First-principles data

formula; system; method; remark; result
Er-doped m-ZrO2 (P21/c), 6.25 cat% Er, with 1.56% compensating O vacancies; clamped to the polar phase's (001) plane at +2% biaxial strain, in its own lowest orientation, one quasi-random Zr30Er2O63 cell; DFT-PBEsol; not checked against measurements; total energy relative to the ferroelectric orthorhombic (Pca2_1) film -75.3 meV per formula unit
amorphous mixed oxide of indium, gallium and zinc in the atomic proportions 10:1:1; "Ga atom (bonded to 5 O; 3.02 Å from the defect) at an O vacancy (charge +2; the missing O was bonded to 2 In and 1 Zn; nearest metals Zn at 2.2 Å, In at 2.3 Å, In at 2.9 Å, Ga at 3.0 Å and In at 3.6 Å)"; LAK on r²SCAN geometries; "such values missed their lab check; a learned potential made the glass"; ⁷¹Ga NMR quadrupolar coupling parameter C_Q -9.7 MHz